Simulation summary

We ran HSE06 hybrid DFT on a Sn-on-Si substitution in cubic perovskite SrSiO₃ (1/8 substitution) (remark: doubtful: it includes the strain energy of another functional's geometry) and found that its substitution energy is 3.3 eV.

When a Sb-on-Bi substitution in Sc₄GeCBi [P2₁/m, monoclinic] (1/4 substitution) is calculated with MACE-MPA-0 (machine-learned potential), the substitution energy is -0.7 eV.

When a Cd-on-Pd substitution in LaPd₂Ge [Pnma, orthorhombic] (1/16 substitution) is calculated with GAM (remark: doubtful: it includes the strain energy of another functional's geometry), the substitution energy is 1.4 eV.

We ran PET-OMat-S+D3(BJ) (machine-learned potential) on La substituting for Y in double perovskite Ba2YSbO6 [Fm-3m] (1 in 4) and found that its substitution energy is 1.0 eV.